Simulation summary

AlN(10-10), with one OH on each top Al and one H on each top N, etch step *Al + *OH + HCl(g) + H2O(g) → *Al-Cl + H2O(g) + H2O(g) (HCl turning OH into H2O, with H2O as the proton's relay), 0.93 nm² cell | r2SCAN+rVV10 (remark: the saddle covers only a later part of the step; the surface is metastable, as it has a lower form; so low a frequency is only rough) | lower bound on the wavenumber of the unstable (imaginary) mode at the TS: 116 cm^-1
adsorbate-free In0.5Ga0.5As(110), etch step *GaBr + HBr(g) → *GaBr-Br + H (on 1 As), where Br is shared with Ga (HBr splitting its H-Br bond; once the site has reacted with 1 HBr), 1.46 nm² cell | r2SCAN+rVV10 (remark: the alloy is an ordered stand-in; the molecule first splits at other atoms; the saddle covers only a later part of the step; so low a frequency is only rough) | lower bound on the wavenumber of the unstable (imaginary) mode at the TS: 80 cm^-1
α-cristobalite SiO2(101) surface with 4.9 single silanol groups/nm², reaction O-H* + SnMe(NMe2)3 → O-SnMe(NMe2)2* + HNMe2 (first ligand exchange), 1.63 nm² cell | r2SCAN+rVV10 (remark: so low a frequency is only rough) | lower bound on the magnitude of the unstable-mode frequency at the transition state: 41 cm^-1
bare Si(001)-2×1, reaction GeH3SiH3(g) → GeH2SiH3* + H* (dissociative adsorption) at neighbouring atoms of two dimers in one row (bare Si and bare Si), 2.36 nm² cell | r2SCAN+rVV10 (remark: so low a frequency is only rough) | lower bound on the magnitude of the unstable-mode frequency at the transition state: 76 cm^-1
hydrogen-terminated germanium (110) with one Ge-H bond per top-layer atom, etch step (*Ge)(*GeH)GeBr2 + HBr(g) → (*Ge)GeBr3 + *GeH2 (HBr breaking the Ge-Ge chain bond; once the site has reacted with 1 HBr), 1.36 nm² cell | r2SCAN+rVV10 (remark: other bonds change too; so low a frequency is only rough) | lower bound on the wavenumber of the unstable (imaginary) mode at the TS: 79 cm^-1
adsorbate-free InAs(110), etch step *In + *AsH2 + HBr(g) → *In-Br + AsH3(g) (HBr turning AsH2 into AsH3; once the site has reacted with 2 HBr), 1.57 nm² cell | r2SCAN+rVV10 (remark: the saddle covers only a later part of the step; so low a frequency is only rough) | lower bound on the wavenumber of the unstable (imaginary) mode at the TS: 157 cm^-1